Simulation summary

r2SCAN+rVV10 gives Ba2HfS4 (Pnma) a distance to the next valence band of 0.00 eV.

r2SCAN meta-GGA predicts that BaLa2F8 (C2/m) has a distance to the next valence band of 0.02 eV.

r2SCAN+rVV10 predicts that Cs2RaBr4 (I-42d) has a distance to the next valence band of 0.00 eV.

r2SCAN+rVV10 gives ZnC2O4N4H6 (Pc, monoclinic) a distance to the next valence band of 0.00 eV.

r2SCAN meta-GGA predicts that MgZn2O3 (Cc) has a distance to the next valence band of 0.00 eV.

r2SCAN+rVV10 gives Pb8TlO4Br9 (P4/n, tetragonal) a distance to the next valence band of 0.00 eV.

r2SCAN+rVV10 gives C7H15BF3N3O3S (P-1, triclinic) a distance to the next valence band of 0.00 eV.

r2SCAN meta-GGA gives alpha-CsB5O8 a distance to the next valence band of 0.00 eV.

r2SCAN meta-GGA gives Ti3Bi4O12 (C2/m, monoclinic) a distance to the next valence band of 0.59 eV.

r2SCAN meta-GGA gives Be2AcNaH8 (P-3, trigonal) a distance to the next valence band of 0.00 eV.

r2SCAN meta-GGA gives BaMg2FeH8 (P-3m1) a distance to the next valence band of 0.11 eV.

r2SCAN meta-GGA predicts that GeP7 (P21/c, monoclinic) has a distance to the next valence band of 0.19 eV.

r2SCAN meta-GGA predicts that La3Si2O8Cl (C2/c, monoclinic) has a distance to the next valence band of 0.00 eV.

r2SCAN+rVV10 gives PbSn2Se2S (Fmm2) a distance to the next valence band of 0.48 eV.

r2SCAN+rVV10 gives C10H12F8 (P21/c, monoclinic) a distance to the next valence band of 0.00 eV.

r2SCAN+rVV10 predicts that ScZnRbCl6 (P-31c, trigonal) has a distance to the next valence band of 0.00 eV.